Task: estimate the PBEsol result for the point defect Si_C in Co₃GaC (space group Pm3̄m) (1 in 7).
Answer: density of states within about 0.4 eV of the Fermi energy 0.949 states/eV per atom